Computed values

At the CCSD(T)//ωB97X-D3(BJ) level, the gas-phase dissociative ionization e⁻ + SiF2(NEtMe) → SiF2⁺ + NEtMe + 2 e⁻ (remark: not checked against measurements) shows a thermochemical threshold energy at 0 K of 12.80 eV. According to PBE0-D3(BJ)//ωB97X-D3(BJ), the gas-phase dissociative ionization e⁻ + n-C3F7I → n-C3F7⁺ + I + 2 e⁻ (parent molecule: heptafluoro-1-iodopropane) has a thermochemical threshold energy at 0 K of 11.28 eV. At the ωB97M-V//ωB97X-D3(BJ) level, the CHF2CF2⁻ + F dissociation channel of electron attachment to an isolated C2HF5 molecule (parent molecule: pentafluoroethane) (remark: not checked against measurements) shows a thermochemical threshold energy at 0 K of 3.74 eV. According to B2GP-PLYP-D3(BJ)//ωB97X-D3(BJ), the gas-phase dissociative electron attachment e⁻ + Se(OH)(OiPr) → Se(OiPr)⁻ + OH (remark: not checked against measurements) has a thermochemical threshold energy at 0 K of 1.02 eV. At the ωB97M-V//ωB97X-D3(BJ) level, dissociative electron attachment to gas-phase TiOBr2 yielding Br⁻ and TiOBr (remark: not checked against measurements; unsure, as CCSD(T) disagrees) shows a thermochemical threshold energy at 0 K of 0.37 eV. According to PBE0-D3(BJ)//ωB97X-D3(BJ), the gas-phase dissociative ionization e⁻ + Si(OMe)3(OPh) → Si(OMe)2(OPh) + OCH3⁺ (rearranged) + 2 e⁻ (remark: not checked against measurements) has a thermochemical threshold energy at 0 K of 12.39 eV. At the CCSD(T)//ωB97X-D3(BJ) level, the gas-phase dissociative ionization e⁻ + SbCl2(OEt) → SbCl(OEt) + Cl⁺ + 2 e⁻ (remark: not checked against measurements) shows a thermochemical threshold energy at 0 K of 16.47 eV. At the CCSD(T)//ωB97X-D3(BJ) level, the gas-phase dissociative ionization e⁻ + OiPr → Me2CO⁺ + H + 2 e⁻ (parent molecule: isopropoxyl radical) (remark: not checked against measurements) shows a thermochemical threshold energy at 0 K of 10.10 eV. At the r2SCAN-D4//ωB97X-D3(BJ) level, the gas-phase dissociative ionization e⁻ + CHF2CF2CH2F → CHF2CF2⁺ + CH2F + 2 e⁻ (parent molecule: 1,1,2,2,3-pentafluoropropane) shows a thermochemical threshold energy at 0 K of 12.64 eV. According to PBE0-D3(BJ)//ωB97X-D3(BJ), the gas-phase dissociative electron attachment e⁻ + NbO(OH)2 → Nb(OH)2⁻ + O (remark: not checked against measurements) has a thermochemical threshold energy at 0 K of 6.81 eV. At the r2SCAN-D4//ωB97X-D3(BJ) level, the gas-phase ion-pair formation e⁻ + Si(NMe2)(OMe) → Si(OMe)⁺ + NMe2⁻ + e⁻ (remark: not checked against measurements) shows a thermochemical threshold energy at 0 K of 9.70 eV. According to r2SCAN-D4//ωB97X-D3(BJ), the gas-phase ion-pair formation e⁻ + RuMe(CO)2 → Ru(CO)2⁺ + CH3⁻ + e⁻ (remark: not checked against measurements) has a thermochemical threshold energy at 0 K of 9.87 eV. At the CCSD(T)//ωB97X-D3(BJ) level, the gas-phase dissociative electron attachment e⁻ + Nb(O)Me2 → Nb(O)Me + CH3⁻ (remark: not checked against measurements; some of this molecule's thresholds have a large triples correction) shows a thermochemical threshold energy at 0 K of 2.95 eV. At the ωB97M-V//ωB97X-D3(BJ) level, dissociative electron attachment to gas-phase B(SiH3)Cl2 forming SiH3⁻ and BCl2 (remark: not checked against measurements) shows a thermochemical threshold energy at 0 K of 2.30 eV. According to CCSD(T)//ωB97X-D3(BJ), dissociative electron ionisation of an isolated RuO2(OH)2 molecule giving neutral RuO(OH)2, O⁺ and 2 outgoing electrons (remark: not checked against measurements; a large triples correction; a ground state's spin is unsure) has a thermochemical threshold energy at 0 K of 17.89 eV. According to CCSD(T)//ωB97X-D3(BJ), the gas-phase ion-pair process e⁻ + TaF(OH) → TaF⁺ + OH⁻ + e⁻ (remark: not checked against measurements; a ground state's spin is unsure) has a thermochemical threshold energy at 0 K of 11.33 eV. At the CCSD(T)//ωB97X-D3(BJ) level, the gas-phase dissociative electron attachment e⁻ + SiMe2(nBu) → SiMe2⁻ + nBu (remark: not checked against measurements) shows a thermochemical threshold energy at 0 K of 2.08 eV. According to ωB97M-V//ωB97X-D3(BJ), dissociative electron ionisation of an isolated AsClBr2 molecule into AsBr2⁺, atomic chlorine and 2 outgoing electrons (remark: not checked against measurements) has a thermochemical threshold energy at 0 K of 11.50 eV. According to B2GP-PLYP-D3(BJ)//ωB97X-D3(BJ), dissociative electron ionisation of an isolated GeCl2(OH) molecule into GeCl(OH)⁺, atomic chlorine and 2 outgoing electrons (remark: not checked against measurements) has a thermochemical threshold energy at 0 K of 11.75 eV. At the r2SCAN-D4//ωB97X-D3(BJ) level, the gas-phase dissociative ionization e⁻ + BCl3(PMe3) → BCl3 + PMe3⁺ + 2 e⁻ (remark: not checked against measurements) shows a thermochemical threshold energy at 0 K of 8.82 eV. At the CCSD(T)//ωB97X-D3(BJ) level, the gas-phase dissociative ionization e⁻ + GaBr2I → GaBrI⁺ + Br + 2 e⁻ (remark: not checked against measurements) shows a thermochemical threshold energy at 0 K of 11.02 eV. At the PBE0-D3(BJ)//ωB97X-D3(BJ) level, the gas-phase dissociative ionization e⁻ + InMe(NHtBu) → InMe + NHtBu⁺ (rearranged) + 2 e⁻ (remark: not checked against measurements) shows a thermochemical threshold energy at 0 K of 6.29 eV. According to PBE0-D3(BJ)//ωB97X-D3(BJ), the gas-phase dissociative ionization e⁻ + TaHCl3 → TaHCl2⁺ + Cl + 2 e⁻ (remark: not checked against measurements) has a thermochemical threshold energy at 0 K of 12.39 eV. At the PBE0-D3(BJ)//ωB97X-D3(BJ) level, the gas-phase dissociative ionization e⁻ + BMe(NH2) → BMe⁺ + NH2 + 2 e⁻ (remark: not checked against measurements) shows a thermochemical threshold energy at 0 K of 13.35 eV. At the B2GP-PLYP-D3(BJ)//ωB97X-D3(BJ) level, the gas-phase dissociative ionization e⁻ + Sc(OMe) → Sc + OCH3⁺ (rearranged) + 2 e⁻ (remark: not checked against measurements; spin-contaminated) shows a thermochemical threshold energy at 0 K of 11.69 eV. According to CCSD(T)//ωB97X-D3(BJ), the gas-phase dissociative electron attachment e⁻ + AlH(NMe2)2 → AlH(NMe2)⁻ + NMe2 (remark: not checked against measurements) has a thermochemical threshold energy at 0 K of 2.87 eV. According to CCSD(T)//ωB97X-D3(BJ), the gas-phase ion-pair formation e⁻ + MoMeCl → MoCl⁺ + CH3⁻ + e⁻ (remark: not checked against measurements) has a thermochemical threshold energy at 0 K of 10.40 eV. According to B2GP-PLYP-D3(BJ)//ωB97X-D3(BJ), the gas-phase dissociative electron attachment e⁻ + GaF3(NCMe) → GaF3⁻ + MeCN (NCMe: acetonitrile) (remark: not checked against measurements) has a thermochemical threshold energy at 0 K of -0.60 eV. According to CCSD(T)//ωB97X-D3(BJ), the gas-phase dissociative electron attachment e⁻ + HfCl2(OMe) → HfCl2⁻ + OCH3 (remark: not checked against measurements) has a thermochemical threshold energy at 0 K of 3.93 eV. According to PBE0-D3(BJ)//ωB97X-D3(BJ), dissociative electron ionisation of an isolated RuOF4 molecule giving neutral RuF4, O⁺ and 2 outgoing electrons (remark: not checked against measurements) has a thermochemical threshold energy at 0 K of 17.01 eV. According to r2SCAN-D4//ωB97X-D3(BJ), the gas-phase ion-pair formation e⁻ + Ir(iPr-amd)(CO)2 → Ir(CO)2⁻ + iPr-amd⁺ (rearranged) + e⁻ (iPr-amd: N,N'-diisopropylacetamidinato) (remark: not checked against measurements) has a thermochemical threshold energy at 0 K of 7.96 eV. At the PBE0-D3(BJ)//ωB97X-D3(BJ) level, the gas-phase dissociative electron attachment e⁻ + AlFCl2 → AlFCl⁻ + Cl (remark: not checked against measurements) shows a thermochemical threshold energy at 0 K of 2.74 eV.